Computed values

r2SCAN gives a chemically disordered alloy of Co2Mn0.5Zr0.5Sn [Fm-3m] an average magnitude of the local Co spin moment (atomic spheres) of 1.08 μB, an average magnitude of the local Mn spin moment (atomic spheres) of 3.56 μB and an average magnitude of the local Zr spin moment (atomic spheres) of 0.20 μB. r2SCAN+U gives a chemically disordered alloy of Y0.875Gd0.125VO3 [Pnma] an average magnitude of the local Gd spin moment (atomic spheres) of 6.83 μB and an average magnitude of the local V spin moment (atomic spheres) of 1.52 μB. r2SCAN predicts that a chemically disordered alloy of CaNiCoGe2 [I4/mmm] has an average magnitude of the local Co spin moment (atomic spheres) of 0.99 μB and an average magnitude of the local Ni spin moment (atomic spheres) of 0.11 μB. r2SCAN predicts that a chemically disordered alloy of Cu2Zn0.25Fe0.75GeSe4 [I-42m] has an average magnitude of the local Fe spin moment (atomic spheres) of 3.27 μB. r2SCAN gives a chemically disordered alloy of Hf0.5Zr0.5VSi [P4/nmm] an average magnitude of the local V spin moment (atomic spheres) of 0.14 μB. r2SCAN gives a chemically disordered alloy of Ca1.75Y0.25Ru2O7 [Fd-3m] an average magnitude of the local Ru spin moment (atomic spheres) of 1.35 μB and an average magnitude of the local O spin moment (atomic spheres) of 0.06 μB. r2SCAN predicts that a chemically disordered alloy of Ta0.5Cr0.5B2 [P6/mmm] has an average magnitude of the local Cr spin moment (atomic spheres) of 2.28 μB. r2SCAN gives a chemically disordered alloy of SrAs0.5Ru1.5O6 [P-31m] an average magnitude of the local Ru spin moment (atomic spheres) of 1.44 μB.